{"compound": "(101)-oriented alpha-cristobalite SiO₂ with 4.9 Q3 Si-OH surface sites per nm²", "system": "band of the bend of OH bonded to Si (mixed with the Si-O stretch of O bonded to Mg and Si; one mode per cell) at the reacting site after the step O-SiMe3* + MgCp2 → O-Mg(C5H5)* + Si(C5H5)Me3 (earlier: SiMe3(NMe2) binds at O-H and loses NMe2 as HNMe2), cell area 1.6 nm²", "method": "r2SCAN+rVV10", "remark": "not checked against measurements; the product may have lower forms", "infrared intensity (per cell, field normal to the surface) [km/mol]": 1.2}